With MS-PBEl, we obtain for LiMgPdSn-type MnFeCoGa (1 + 1 superlattice) (remark: doubtful) a reflectance at 589 nm of 55.21 %, a refractive index n (λ = 589 nm) of 4.758, an extinction coefficient k at 589 nm of 3.056, a refractive index n (λ = 193 nm) of 1.836 and an extinction coefficient k at 193 nm of 1.746.

Calculations on SnSeS (I2₁2₁2₁, No. 24) (1 + 1 superlattice) with mBJ yield an electron effective mass m* of 0.52 m_e.

With DFT (r2SCAN), we obtain for HfWSi (Pnma, No. 62) an E_form of -0.7 eV/atom.

With DFT (r2SCAN), we obtain for Rh2AlIn (Fm-3m) (1 + 1 superlattice) an electronic density of states near the Fermi level (within about 0.4 eV) of 0.435 states/eV per atom.

With DFT (r2SCAN), we obtain for Ta₂Nb₂Mn₃Fe (Pmm2, No. 25) (4 + 4 superlattice) (remark: doubtful: differences from other cells or methods may come from unequal k-meshes, smearings or other settings) a largest on-site spin moment of 1.659 μB.

Calculations on Zn2In2As2SeS (Pm) (2 + 2 superlattice) with SevenNet-0 (machine-learned potential) yield an E_form of -0.4 eV/atom.

Calculations on ordered Ta₃Al₀.₅Ga₀.₅ (Amm2, No. 38) (1 + 1 superlattice) with DFT (r2SCAN) yield a cell volume per atom of 17 Å3/atom.

Calculations on Ag2ScAlO4 (P2/m) (1 + 1 superlattice) with HISS yield an electron effective mass m* of 0.62 m_e.

With DFT (r2SCAN), we obtain for ordered Zr₀.₅Ti₀.₅Ge₂ (Amm2, No. 38) a cell volume per atom of 17 Å3/atom.

Calculations on MgPb₂SnSe₂S₂ (Cm, No. 8) (1 + 1 superlattice) with DFT (PBEsol) (remark: doubtful: the gap is so narrow that the bands may be inverted) yield a hole effective mass (harmonic mean over directions) of 0.172 m_e.

Calculations on VMoMnGe (F-43m, No. 216) with PBEsol+DMFT (remark: not the ground state) yield a highest long-lived on-site d-electron moment in the paramagnetic (PM) phase of 1.162 μB, a maximum equal-time d-shell moment of 2.303 μB and a mass enhancement m*/m of 1.917.

With PBEsol+DMFT, we obtain for HfVSe₂S₂ (P-3m1, No. 164) (2 + 2 superlattice) a highest long-lived on-site d-electron moment in the paramagnetic (PM) phase of 1.137 μB, a maximum equal-time d-shell moment of 1.984 μB and a mass enhancement m*/m of 2.047.